Se4 Y3 [I4/mmm]
functional: r²SCAN+rVV10
spectral reflectance R(λ) at 450 nm: 24 %
spectral reflectance R(λ) at 550 nm: 19 %
spectral reflectance R(λ) at 633 nm: 15 %
spectral reflectance R(λ) at 650 nm: 14 %

Bi1 O3 Zn1 [P-1]
functional: r²SCAN
electron DOS effective mass: 2.4 m_e
N_c at 300 K: 9.6e+19 cm^-3
energy separation to the next conduction band: 0.29 eV
m_h*: 2.3 m_e
density of states effective mass of holes: 3.3 m_e
effective density of states for holes at T = 300 K: 1.5e+20 cm^-3

Cu1 Gd1 Rb1 Se3 [Cmcm]
functional: r²SCAN+rVV10
number of 4p electrons per rubidium atom in filled states: 6.0
E_F-referenced center of mass of the occupied Rb 4p partial DOS: -10.44 eV
number of 5d electrons per gadolinium atom in filled states: 2.0
number of 4f electrons per gadolinium atom in filled states: 7.1
E_F-referenced center of mass of the occupied Gd 4f partial DOS: -4.32 eV
number of 3d electrons per copper atom in filled states: 9.6

Cl6 Cs2 Cu1 Sc1 [Fm-3m]
functional: r²SCAN+rVV10
average Bader volume of Cs: 33.6 Å³
average Bader volume of Cu: 12.4 Å³
average Bader volume of Sc: 9.7 Å³
average Bader volume of Cl: 27.9 Å³

Ba3 Cu3 Zn8 [Immm]
functional: r²SCAN
plasma frequency: 3.87 eV
root mean square (RMS) electron velocity on the Fermi surface: 5.03 ×10⁵ m/s
figure of merit ρ_0λ: 18.3 ×10⁻¹⁶ Ω m²
minimum unscreened plasma frequency: 2.82 eV
largest intraband plasma frequency: 4.65 eV
ρλ along the most favorable axis: 14.3 ×10⁻¹⁶ Ω m²

NaLi3Np2S6 [C2/m]
functional: r²SCAN shifted to the HSE06 gap
calculated onset energy in excess of the band gap E_g: 0.11 eV
optical absorption edge at 10 μm⁻¹ (direct transitions only): 2.97 eV
589 nm absorption coefficient due to k-conserving transitions: 0.045 per μm
limiting efficiency of a 0.5-micrometre-thick solar cell based on the direct absorption spectrum: 17.6 %

Co1 O3 Si1 [Pbca]
functional: r²SCAN+U shifted to the HSE06 gap
long-wavelength index of refraction: 1.76
electronic dielectric constant: 3.11
real part of the complex refractive index at 589 nm: 1.79
optical birefringence (λ → ∞): 0.010
birefringence at 589 nm: 0.011
Abbe number V_d: 50

Ba1 Np1 O6 Tb1 [P-31c]
functional: r²SCAN
electron DOS effective mass: 34 m_e
N_c at 300 K: 4.9e+21 cm^-3
energy separation to the next conduction band: 0.00 eV
m_h*: 4.9 m_e
density of states effective mass of holes: 7.0 m_e
effective density of states for holes at T = 300 K: 4.6e+20 cm^-3